Computed values

compound	space group	method	calculated band gap [eV]
Ti4AgGa5 intermetallic	P4/mmm, No. 123	r²SCAN	0.00